DFT results

With r²SCAN+rVV10, we obtain for rhombohedral Ag1 F18 Nb3 (R-3) a theoretical bandgap of 1.42 eV. Calculations on orthorhombic Ba2 Nb2 O7 (Cmc2₁) with DFT (PBEsol) yield a bulk modulus of 84 GPa.